DFT results

substitutional carbon (C_O) near the interface in an amorphous SiO2-on-InGaZnO4 stack, both layers amorphous, at a depth of 4.0 Å in amorphous InGaZnO4 from interface 1 / HSE06 (remark: one site in one model; one charge is only metastable; includes a wider rearrangement of the stack; an unsure charge correction; this method missed its lab check) / defect level (+6/+5) above E_V of a-InGaZnO4: 4.75 eV